Calculated properties

H-terminated diamond(100)-(2×1), one H per dimer atom, etch step (*C)2(*CH)CH + H2O(g) → (*C)2(*CH)C(OH) + H2(g) (H2O replacing H), computational cell spanning 1.01 nm² in the surface plane | rev-vdW-DF2//r²SCAN+rVV10 (remark: r2SCAN+rVV10 missed its lab check on barriers) | activation barrier (from the adsorbed state) 4.22 eV | transition-state energy (relative to the separated reactants) 4.12 eV | reverse barrier (from the adsorbed products) 3.44 eV | overall barrier (largest rise from any state to a later one, desorption included) 4.22 eV
perovskite SrHfO3 with 1 In for Hf and 1 Ta for Hf in 8 formula units, lowest arrangement found, stress-free, space group P-1, pseudocubic axes a ≤ b ≤ c | DFT (PBEsol) (remark: the same calculation in PBEsol on the r2SCAN+rVV10 structure missed its lab check) | optical permittivity along a 4.46 | optical permittivity along b 4.49 | optical permittivity along c 4.47
CH₂OH* → HCHO* + H* on Si/Ti-terminated Ti₅Si₃(0001) | RPBE//rev-vdW-DF2 (remark: not checked against measurements; the program warned about an electronic state) | reaction energy (each species adsorbed separately) -1.69 eV
hydroxylated monoclinic HfO2(-111), with 2.3 terminal OH and 2.3 bridging OH per nm², C atom (in C2H6Al; bonded to 3 H and Al, and to Hf of the surface) of the adsorbed product of the step O-H* + AlMe3 → O-AlMe2* + CH4, coverage 0.76 per nm² | PBEsol ΔSCF on r²SCAN+rVV10 geometries (remark: not checked against measurements; the product may have lower forms) | core-level C 1s binding-energy shift (relative to C bonded to 3 H and Al in gaseous AlMe3) -0.83 eV
zinc-blende indium monoarsenide (F-43m), Br substituting for As, +2 charge state, 1 × 10²⁰ defects per cm³, excluding phonon scattering by free carriers | PBEsol (partly with r²SCAN force constants) + T-matrix and Boltzmann transport (remark: the same calculation in r2SCAN missed its lab check on dopants that give free carriers; the defect's scattering is probably a little low; the host's gap nearly or wholly closes in this functional) | lattice thermal conductivity at 300 K (free paths limited by boundaries to 20 nm) 2.53 W/(m K) | lattice thermal conductivity at 300 K (free paths limited by boundaries to 100 nm) 4.60 W/(m K) | lattice thermal conductivity at 300 K (free paths limited by boundaries to 1000 nm) 7.85 W/(m K)
single Co adatom on the Cu(111) surface whose outermost layer is one-quarter Cr | RPBE (remark: not checked against measurements; functionals disagree on its spin; the added element's arrangement is assumed) | hopping diffusion barrier in the easiest direction 0.164 eV
CH₃CH₂I adsorbed on the Rh(111) surface precovered with 3.0 × 10^14 CH₂CHCH₂/cm², 1.01 nm² of surface per periodic cell | rev-vdW-DF2 | net Bader charge on the adsorbate 0.11 e | work function change on adsorption -0.40 eV | highest harmonic wavenumber of the adsorbate 3065 cm-1
orthorhombic (Pca2_1) Hf₀.₅Zr₀.₅O₂(001) ferroelectric capacitor with Mo(110) electrodes at zero bias, 8 cation planes thick, ordered alloy, bcc Mo strained to fit the film, abrupt single-domain model, polarization counted from cubic fluorite, with 1 O added for each outermost cation at its top interface | PBEsol on r²SCAN+rVV10 geometries (remark: not checked against measurements; such voltages were far off in lab checks, mostly with the wrong sign) | built-in voltage (top electron barrier minus bottom, at zero displacement field) 0.18 V
free-standing ZrO₂ slab (parent phase: polar orthorhombic Pca21, orientation: (101), cation layers: 12), P ∥ c, 1×2 cell, 1 O²⁻ moved (P− face → P+ face) per 74 Å² | one-shot HSE06 on r²SCAN+rVV10 orbitals and geometries (remark: not checked against measurements; rough, as the bare film leaves this phase) | energy change from the bare film (per pair of charges put on the faces, negative if favorable) 0.616 eV
amorphous In-Ga-Zn-O (In:Ga:Zn = 2:3:1), In atom (bonded to 5 O; 3.43 Å from the defect) at interstitial H (charge -1; as a hydroxyl; nearest metals Ga at 2.5 Å, In at 2.7 Å, In at 2.8 Å, In at 3.0 Å and Ga at 3.0 Å) | r2SCAN meta-GGA (remark: not checked against measurements; a learned potential made the glass; it may ionize in a larger cell; metals trap two of the electrons, and in HSE06 such forms are almost never as stable as charge +1; without the cell's charged background, about 0.2 eV higher per unit of positive charge; with the core hole its sign may differ) | initial-state In 1s binding-energy shift (relative to its element's mean in the defect-free film) 0.07 eV | initial-state In 1s binding-energy shift (relative to the same atom without the defect) 0.14 eV
C transport along the Σ11 (113)/[11̄0] symmetric tilt grain boundary in face-centred cubic Au | r2SCAN meta-GGA (remark: this method missed its lab check) | activation energy including any defect formation (along [1-10]) 0.60 eV | activation energy including any defect formation (along [33-2]) 0.79 eV | activation energy in the easiest direction minus the bulk's 0.08 eV | activation energy in the easiest direction minus the bulk's, plus the segregation energy -0.47 eV
amorphous In-Ga-Zn-O (In:Ga:Zn = 2:1:1), In atom (bonded to 6 O; 3.85 Å from the defect) at an O vacancy with one H 2.6 Å away (charge -1; as H on metal; the missing O was bonded to 2 In and 2 Zn; the metals nearest to the vacant site are Zn at 1.6 Å, In at 1.9 Å, In at 2.1 Å, Zn at 2.5 Å and Zn at 3.5 Å) | HSE06 on r²SCAN geometries (remark: such values missed their lab check, which had only other elements; a learned potential made the glass; metals trap two of the electrons, and in HSE06 such forms are almost never as stable as charge +1) | quadrupole coupling C_Q of ¹¹⁵In -94 MHz
diamond cubic Si (Fd-3m), Ga on Si's site next to Pt on Si's site, charge 0, spin 1/2, about Cs symmetry, nucleus: Si with 4 Si at 2.35 to 2.36 Å, 3.95 Å from the atom with the most spin, mean of 2 alike | DD-PBE0 on HSE06 geometries | net spin on the atom (in its Voronoi cell) 0.037 electrons
ordered Hf₀.₅Zr₀.₅O₂ (Pc), W_Hf-Al_Zr associate, polar orthorhombic phase, Hf and Zr in alternate (001) planes, charge +2, spin 1/2, about C1 symmetry, nucleus: Zr with 7 O at 2.06 to 2.30 Å, 3.64 Å from the atom with the most spin | DD-PBE0 on HSE06 geometries | quadrupole coupling eQVzz/h of ⁹¹Zr -17.5 MHz | net spin on the atom (in its Voronoi cell) -0.001 electrons
clean anatase TiO₂(101), C atom (bonded to O and 2 C; one of 2 alike) of intact adsorbed acetylacetone (enol), coverage 0.86 × 10¹⁴ cm⁻² | r²SCAN ΔSCF on r²SCAN+rVV10 geometries (remark: not checked against measurements) | initial-state part of the C 1s shift (relative to C bonded to O and 2 C in gaseous Hacac, C-O 1.25 Å, C-C 1.43 to 1.50 Å) 1.63 eV
reactant complex of the gas-phase ligand exchange MoHCp(CO)3 + Al(CH3)3 → Mo(CH3)Cp(CO)3 + AlH(CH3)2, S = 0 | ωB97X-D3(BJ) | Al-H distance (bond that the reaction forms) 1.92 Å | Al-H Mayer bond order (bond that the reaction forms) 0.15
m-HfO₂(001) between two TaN(001) contacts, Ta atom (bonded to 1 C at 1.95 Å and 4 N at 2.05 to 2.70 Å; bonded to the added C; 0.3 Å outside the electrode's outer plane) at C on O's site (2.2 Å into the monoclinic HfO2(001) from the electrode's outer plane) in a stack | r²SCAN ΔSCF (remark: atoms' shifts narrowly missed their lab check; one small model of the interface; the stack has a lower, rebuilt form) | difference of the Ta 4f binding energy from that of gaseous TaF5 (the solid's counted from the Fermi level, and the gas's from the vacuum level) -12.03 eV | core-level Ta 4f binding-energy shift (relative to the mean line inside the electrode without the defect) -0.09 eV
interstitial O near the interface of SiO2 on Si(001) under 1.5% biaxial tension, 5.1 Å into the amorphous SiO2 from interface 2, bonded to 1 O + 1 Si at charge 0, bonded to 2 Si at charge -2 | HSE06 hybrid DFT (remark: one site in one model) | net spin moment (charge state 0) 0.00 μB | length of the O atom's shortest bond, to O (charge state 0) 1.445 Å | intrinsic atomic orbital (IAO) charge of the O atom (charge state 0) -0.49 e
amorphous GaZnO_x (Ga/Zn = 1/1), O atom (bonded to 2 Ga and 1 Zn; 2.65 Å from the defect) at an O vacancy holding one H (charge -1; as H on metal; the missing O was bonded to 2 Ga and 2 Zn; nearest metals Ga at 1.7 Å, Zn at 2.1 Å, Ga at 2.3 Å, Zn at 2.4 Å and Zn at 2.8 Å) | HSE06 on r²SCAN geometries (remark: such values missed their lab check; a learned potential made the glass; it may ionize in a larger cell; metals trap two of the electrons; the sign means little, as η is near 1) | quadrupole coupling C_Q of ¹⁷O -4.68 MHz
gallium arsenide, V_As-N_As associate, net spin moment: 0 μB for charge +3, 1 μB for charge +2 | HISS + one-dimensional multiphonon theory with HSE06 coupling (remark: one charge is never the lowest (negative U); depends on where the coupling is taken; such values missed their lab check badly, and real capture can be far faster) | direct multiphonon capture cross-section at 300 K (hole capture at charge +2) 1.4e-17 cm²
CH₃C(CH₃)NC(CH₂)NCH(CH₂)CH₂ surface species on NiSi(010) with Ni and Si in the outermost layer (axis lengths b < a < c) | RPBE//rev-vdW-DF2 (remark: the same calculation in rev-vdW-DF2 missed its lab check; may include a sideways shift of the top layer, which this method favours) | formation energy (against CH4(g), NH3(g) and H2(g)) 9.98 eV
4H-silicon carbide, S_C-Mg_Si associate, 4H polytype, charge 0, on the Si site with 4 C at 1.88 to 1.89 Å and the C site with 4 Si at 1.89 Å, atom: S with 3 Si at 2.15 to 2.16 Å and 1 Mg at 2.34 Å, part of the defect | PBEsol ΔSCF on r²SCAN geometries (remark: such values missed their lab check, which had only other elements) | core-level S 2p binding-energy shift (relative to S on C's site at charge +2) -1.26 eV
polar o-HfO₂ co-doped on the cation sublattice with Y (9.38%) and V (9.38%), zero external stress, single Hf₂₆Y₃V₃O₆₄ SQS cell, concerted ferroelectric switching by O migration across the cation layers via Pbcm | r2SCAN meta-GGA (remark: not checked against measurements) | switching barrier 140.9 meV per formula unit | energy of the reversed state relative to the start, with the dopants left in place 10.2 meV per formula unit | spontaneous polarization (half the charge switched along c) 83.6 μC/cm²
amorphous In-Ga-Zn-O (In:Ga:Zn = 5:1:6), O atom (bonded to 1 In and 3 Zn; 3.69 Å from the defect) at an O vacancy with one H 2.5 Å away (charge -1; as H on metal; the missing O was bonded to 2 In and 2 Zn; the metals nearest to the vacant site are In at 1.6 Å, In at 1.9 Å, In at 2.5 Å, Zn at 2.5 Å and Zn at 2.8 Å) | r2SCAN meta-GGA (remark: not checked against measurements; a learned potential made the glass; it may ionize in a larger cell; metals trap two of the electrons, and in HSE06 such forms are almost never as stable as charge +1; includes a lasting rearrangement of the glass; without the cell's charged background, about 0.2 eV higher per unit of positive charge; with the core hole its sign may differ) | initial-state O 1s binding-energy shift (relative to its element's mean in the defect-free film) -0.08 eV | initial-state O 1s binding-energy shift (relative to the same atom without the defect) -0.08 eV
O vacancy near the o-Hf₀.₅Zr₀.₅O₂(100)/a-Al₂O₃ interface, d = 2.8 Å from interface 2 into the orthorhombic Hf₀.₅Zr₀.₅O₂ layer, nearest neighbours 2 Hf, 2 Zr | HSE06 hybrid DFT (remark: one site in one model; this method missed its lab check; includes rebonding) | vertical level above valence band of orthorhombic Hf0.5Zr0.5O2 (charge +2 to +1) 5.20 eV | relaxation energy after the vertical transition (charge +2 to +1) 1.38 eV | vertical level above valence band of orthorhombic Hf0.5Zr0.5O2 (charge +1 to +2) 2.34 eV | relaxation energy after the vertical transition (charge +1 to +2) 1.47 eV | mass-weighted displacement ΔQ between the charge states (+2/+1) 5.0 amu^½ Å
amorphous In-Ga-Zn-O (In:Ga:Zn = 1:3:2), O atom (bonded to 2 In and 2 Zn; 3.70 Å from the defect) at an O vacancy (charge +2; the missing O was bonded to 1 In, 1 Ga and 2 Zn; nearest metals Ga at 2.0 Å, Zn at 2.1 Å, Zn at 2.5 Å, In at 2.7 Å and Ga at 3.5 Å) | HSE06 on r²SCAN geometries (remark: such values missed their lab check; a learned potential made the glass; includes a lasting rearrangement of the glass) | quadrupole coupling C_Q of ¹⁷O -2.12 MHz
gaseous TiCl3(hmds), name: (bis(trimethylsilyl)amido)trichlorotitanium | ωB97X-D3(BJ) | shortest Ti-Cl distance (center to ligand) 2.188 Å | longest Ti-Cl distance (center to ligand) 2.204 Å | Ti-N distance 1.807 Å | smallest Cl-Ti-Cl angle 106 degrees | largest Cl-Ti-Cl angle 114 degrees | smallest Cl-Ti-N angle 109 degrees
gaseous CuCp2, name: bis(cyclopentadienyl)copper | G0W0@ωB97X-D3(BJ)//ωB97X-D3(BJ) (remark: not checked against measurements) | binding energy of occupied level 7 (counted from the highest, with levels of like energy grouped) 10.7 eV | binding energy of occupied level 8 (counted from the highest, with levels of like energy grouped) 11.0 eV | binding energy of occupied level 9 (counted from the highest, with levels of like energy grouped) 11.2 eV | binding energy of occupied level 10 (counted from the highest, with levels of like energy grouped) 12.0 eV | binding energy of occupied level 11 (counted from the highest, with levels of like energy grouped) 12.6 eV | binding energy of occupied level 12 (counted from the highest, with levels of like energy grouped) 12.8 eV
amorphous InGaO_x (In/Ga = 1/2), O atom (bonded to 1 In and 2 Ga; 2.34 Å from the defect) at an O vacancy holding one H (charge -1; as H on metal; the missing O was bonded to 2 In and 1 Ga; nearest metals In at 1.6 Å, Ga at 1.8 Å, In at 2.5 Å, Ga at 3.1 Å and Ga at 3.3 Å) | LAK on r²SCAN geometries (remark: such values missed their lab check; a learned potential made the glass; metals trap two of the electrons, and in HSE06 such forms are almost never as stable as charge +1) | quadrupole coupling C_Q of ¹⁷O 5.64 MHz
Ni3Si (Pm-3m), Zr on Ni's site | PBEsol on r²SCAN geometries (remark: not checked against measurements) | solution energy (against bulk Zr and bulk Ni) 1.06 eV
gaseous Se(NHMe)2, name: bis(methylamido)selenium | G0W0@ωB97X-D3(BJ)//ωB97X-D3(BJ) (remark: not checked against measurements) | binding energy of occupied level 12 (counted from the highest, with levels of like energy grouped) 20.2 eV | binding energy of occupied level 13 (counted from the highest, with levels of like energy grouped) 21.9 eV | binding energy of occupied level 14 (counted from the highest, with levels of like energy grouped) 22.8 eV | binding energy of occupied level 15 (counted from the highest, with levels of like energy grouped) 27.3 eV | binding energy of occupied level 16 (counted from the highest, with levels of like energy grouped) 28.2 eV
reactant complex of the gas-phase oxidative addition Rh(C2H4)(acac) + CH4 → RhH(C2H4)(acac)(CH3), singlet; acac: acetylacetonate | ωB97X-D3(BJ) | C-H distance (bond that the reaction breaks) 1.13 Å | C-H Mayer bond order (bond that the reaction breaks) 0.83 | Rh-C distance (bond that the reaction forms) 2.41 Å | Rh-C Mayer bond order (bond that the reaction forms) 0.26 | Rh-H distance (bond that the reaction forms) 1.87 Å | Rh-H Mayer bond order (bond that the reaction forms) 0.20